First-principles data

C10H24CuN4O14 (P-1) by r²SCAN+rVV10 shifted to the HSE06 gap => refractive index extrapolated to infinite wavelength 1.55, high-frequency dielectric constant 2.41, real refractive index (589 nm) 1.56, long-wavelength birefringence 0.147, Δn(589 nm) 0.157, Abbe number (νd) 65
La2YGa (Cmcm) by r2SCAN => incompressibility 33 GPa
IrLaRhSi2 (I-4m2) by r2SCAN => per-atom electron population of the occupied La(5d) states 2.2, normalized first moment of the occupied La 5d projected density of states about EF -3.09 eV, per-atom electron population of the occupied La(4f) states 0.2, normalized first moment of the occupied La 4f projected density of states about EF -2.36 eV, per-atom electron population of the occupied Rh(4d) states 8.3, normalized first moment of the occupied Rh 4d projected density of states about EF -3.51 eV
CSiTa2 (P6_3/mmc) by r2SCAN (remark: metallic, and in good metals electrons carry most of the heat) => κe (Wiedemann–Franz, 300 K) 39 W/m·K, B/G 1.96, vl 5.72 km/s, transverse acoustic velocity 3.15 km/s, average speed of sound 3.51 km/s, Debye temperature (ΘD) 437 K, amorphous limit of the lattice thermal conductivity 1.2 W/m·K
At2Pb (P6_3mc) by HSE06 => computed Eg (direct) 2.10 eV, bandgap calculated with spin–orbit coupling (SOC) 0.75 eV, computed direct band gap with SOC 0.75 eV
Cl2PuRbTe (Cmcm) by r²SCAN+rVV10 => distance between the nearest plutonium and chlorine atoms 2.68 Å, distance between the nearest plutonium and tellurium atoms 3.15 Å, distance between the nearest rubidium and chlorine atoms 3.23 Å
CdNa2S4Si (I-4) by r²SCAN shifted to the HSE06 gap => RI at 589 nm (polarization ⊥ c) 2.12, real part of the refractive index for E ∥ c at 589 nm 2.09
BrCl5Pu2 (Pm) by r²SCAN+rVV10 shifted to the HSE06 gap => refractive index at 589 nm in a direction 8° from the a axis 1.94, n (λ = 589 nm, E nearly ⊥ ab) 1.95, RI (λ = 589 nm, close to the ac-plane normal) 1.98